First-principles data

bare anatase TiO2(101), ligand transfer O* + SO2Cl2 → O-SO2Cl* + Cl*, which hands Cl to a top Ti atom (originally bonded to 5 O), 1.55 nm² cell / r2SCAN+rVV10 / d_Cl-Ti (new bond, product): 2.24 Å / d_S-O (new bond, product): 1.50 Å